First-principles data

DFT-r2SCAN gives Co2Ni3 (No. 166) a shear modulus of 104 GPa and a Young's modulus of 269 GPa. Measurements on Co0.4Ni0.6 (alloy, Fm-3m) find a Young's modulus of 199.07 GPa (film, electrodeposited).
DFT-r2SCAN gives ZrTaN3 (No. 73) a shear modulus of 125 GPa and a Young's modulus of 321 GPa.
DFT-r2SCAN predicts that calcium ferrite-type NaV2O4 has a net moment of 0.43 μB/atom.
HSE06, with r2SCAN's spin-orbit correction gives 3R-MoS2 (light: sun, lifetime: 1, gap: HSE06, bands: semilocal) a calculated band gap in the cell of 1.21 eV.
DFT-r2SCAN predicts that the Na interstitial in MgB7 (No. 74) (remark: with one Mg atom pushed out of its site, may include the filling of a band) has a voltage for one added Na atom of -3.24 V.
DD-RSH-CAM gives C2SO4F4 (No. 14) a calculated band gap of 12.68 eV.
DFT-r2SCAN gives SrMg2(PO4)2 (No. 14) a hole self-trapping energy of 1.179 eV and a depth of the self-trapped hole's level of 2.75 eV.
DFT-HSE06 predicts that CaMg3O4 (No. 221) has a calculated band gap of 5.35 eV.
the study of adsorption in HSE06+D4 (starting from r2SCAN's structures) gives the (100) HfMoN surface (No. 129) an adsorption energy of O by HSE06+D4 of -2.236 eV.
r2SCAN+rVV10 predicts that Ga4SbP3 (No. 121) has a volume of 21.9 Å³/atom.
DFT-r2SCAN predicts that NiIrP (No. 62) has a bulk modulus of 229 GPa.
r2SCAN+rVV10 gives Mg8Hg16CSe16S8 (No. 1) (NSP calculation) an energy of formation of -0.53 eV/atom.